crystal; space group; case; functional; remark; E_form [eV atom⁻¹]; experiment
Ca4VCr2O10; Cm; -; PBE+U; -; -2.79; -
Ga3P2As; P3m1; -; PET-OMAD-S (machine-learned potential); -; -0.37; -
ordered W0.5Mo0.5O3; P4/mmm; -; WC; doubtful: it includes the strain energy of another functional's geometry; -2.03; -
Ga8CuLu2; P4/mmm; -; DFT (PBE); -; -0.36; -
Mn4Na4PAs3; P4mm; -; DFT (PBEsol); -; -0.39; -
GeC; P63/mmc; -; vdW-DF-cx; doubtful: it includes the strain energy of another functional's geometry; 1.25; -
InSc2YAs4; I4/mmm; -; DFT (PBE); -; -1.01; -
YCrF7; P21; -; PBE+U; -; -3.48; -
NiDyB4; I4/mmm; -; DFT (PBE); -; -0.58; -
gamma'-MoC; P63/mmc; -; DFT (PBEsol); -; -0.12; MoC (phase not stated): formation enthalpy -2 kcal/mol (298 K)
SiSb2O7; P63/m; -; MACE-MPA-0 (machine-learned potential); -; -1.66; -
MoScN3; P4mm; -; DFT (PBE); -; -0.72; -
Cu2La; P6/mmm; -; DFT (PBEsol); -; -0.17; -
Co3Pt; Pm-3m; -; SevenNet-l3i5 (machine-learned potential); -; -0.08; -
Hg2RbBO3F2; R32; -; DFT (PBE); -; -1.53; -
W4S3Se5; P3m1; P3m1 order with 15% unlike pairs; RPBE; doubtful: it includes the strain energy of another functional's geometry; -0.52; -